DFT results

We ran PBE on Ba2ZrFeO6 in Fm-3m, No. 225 (at 12 GPa) (remark: doubtful) and found that its lattice constant a is 7.919 Å, its density is 6.925 g/cm³, its mean distance to the nearest neighbour is 2.090 Å and its change in volume is -6.382 %.

We ran LAK on GaN in P63/mmc and found that its calculated smallest direct gap is 2.361 eV. Experimentally, GaN (2H, P63mc) has a band gap of 3.39 eV (direct).